Calculations on a tin-for-selenium substitution (Sn$_{\mathrm{Se}}$) in ordered GeSe$_{0.75}$S$_{0.25}$ [P-1] (an ordered alloy, on the 2i site with 3 Ge neighbours at a mean 2.57 Å) with r²SCAN+rVV10 with HSE06 band edges (remark: a further charge may be stable; a charge may not be stable) yield a highest stable charge of 4 e.
Calculations on Sc on Li's site in ferroelectric LiNbO3 [R3c] with r²SCAN with HSE06 band edges (remark: a further charge may be stable) yield a highest stable charge of 2 e and a lowest stable charge of 1 e.
With HSE06, we obtain for a selenium-for-arsenic substitution (Se$_{\mathrm{As}}$) in luzonite-type Ga$_{0.75}$Al$_{0.25}$As (an ordered alloy) (remark: this method missed its lab check) a highest stable charge of 1 e and a lowest stable charge of 0.00 e.
With r²SCAN with HSE06 band edges, we obtain for a germanium-for-zinc substitution (Ge$_{\mathrm{Zn}}$) in zincblende ZnS a highest stable charge of 2 e and a lowest stable charge of 0.00 e.
Calculations on Ce on In's site in InAl7N8 [Cm] (an ordered alloy) with DD-RSH-CAM (remark: a charge may not be stable; a further charge may be stable; not checked against measurements) yield a highest stable charge of 1 e.
Calculations on Pb on Hf's site in 1T-HfS2 [P-3m1] with r²SCAN+rVV10 with HSE06 band edges (remark: a lower state may be missing) yield a highest stable charge of 0.00 e.
With HSE06, we obtain for a gold-for-barium substitution (Au$_{\mathrm{Ba}}$) in tetragonal BaTiO$_3$ (remark: the perfect host is probably unstable at 0 K; a further charge may be stable) a highest stable charge of 1 e and a lowest stable charge of -1 e.
With r²SCAN with HSE06 band edges, we obtain for interstitial F in cubic Sc2O3 [Ia-3] (remark: a lower state may be missing; the guest may have taken a host atom's site; a further charge may be stable) a highest stable charge of 1 e.